At the rVV10 level, a vanadium dopant on a Nb site in trigonal NbWMoS6 [P3m1] (1-in-4 replacement) shows a substitution energy of 0.4 eV. At the rSCAN level, rhombohedral Mg2Pb3S3Se2 [R-3m] shows a hole effective mass m_h* harmonically averaged over directions of 0.266 m_e. According to r2SCAN, a (0001) thin film of AuCu2Sn4 (film thickness ~9 Å, plane indexed on the ordered lattice, In replacing the outermost Sn atoms) has a DOS within ~0.2 eV of E_F of 0.477 states/eV per atom. According to r2SCAN, orthorhombic Y6Zn5Al [Cmmm] has a computed energy gap of 0.0 eV. According to PBEsol, Sr3Ru4Sn4 [I-43m] has a bulk modulus B_0 of 92 GPa. According to SevenNet-l3i5 (machine-learned potential), InGa2N2As [P3m1] has a Voigt–Reuss–Hill shear modulus of 32.90 GPa, a Young's modulus E in the Hill approximation of 88.08 GPa, a c11 of 132.5 GPa, a c12 of 63.10 GPa, a c13 of 64.02 GPa and a c33 of 179.7 GPa. At the HSE06 level, a neutral Se-on-In antisite in triclinic InSnSe3 [P-1] (30-atom cell, μ_i = μ_i(pure element)) (remark: doubtful: it includes the strain energy of another functional's geometry) shows a formation enthalpy of 2.2 eV. According to MACE-MPA-0 (machine-learned potential), a neutral vacancy on the Se sublattice (next to 2 Sb and 1 Sc) in a sheet of ScSbSe2Te (30-atom cell, μ_i = μ_i(pure element)) has a formation enthalpy of 2.0 eV.